Zr on nitride planes Al·Al·Al·Al·Al·Al·Al·Ga·Ga·Ga on GaN at −2% strain, In in channel plane 2
functional: PBE
remark: planes in order from the GaN
carrier density per unit area: 13.3 10¹²/cm²
minimum nitride-plane buckling Δz_min: 0.61 Å
depth of the 2DEG in the channel: 3.84 Å
subband splitting ΔE: 0.990 eV

NaNbO2 in P63/mmc
functional: HSE06 hybrid DFT
calculated band gap: 2.3 eV

ordered Cs0.5KNa0.5VO3F in P-3m1
functional: r2SCAN meta-GGA
D_calc: 3.24 g cm⁻³
energy relative to the most stable decomposition products: 18 meV per atom
E_coh: 4.89 eV per atom

Li2CaCu3 in P6/mmm, (20-21) facet
functional: r2SCAN meta-GGA
surface energy σ: 0.7 J m⁻²

Na3NO4 in R3c
functional: DFT (PBEsol)
magnetic moment per atom: 0.0 μ_B/atom

NaAuF6 in R-3
functional: r2SCAN meta-GGA
magnetic moment per atom: 0.0 μ_B/atom

ordered Cd0.5Zn0.5Se0.5S0.5 in R3m
functional: r²SCAN+rVV10
magnetic moment per atom: 0.0 μ_B/atom

CsNi2S2 in I4/mmm
functional: DFT (PBE)
atomic volume: 21 Å³/atom